Calculated properties

We ran PW91 on ordered W₀.₅Mo₀.₅ (space group Pmmm) (-1.5% isotropic strain within the (100) plane) and found that its calculated electronic band gap is 0.00 eV.
We ran DFT (PBEsol) on ordered Na₀.₅Li₀.₅BiO₃ (space group R3) (lattice fixed to that of NaLiNb₂O₆) and found that its calculated electronic band gap is 1.06 eV.
We ran rev-vdW-DF2 on C₅Hf₂Si₄ (space group R-3m) and found that its calculated electronic band gap is 0.00 eV.
When normal spinel Mg₂O₄Sn is calculated with PBE0, the calculated electronic band gap is 4.24 eV.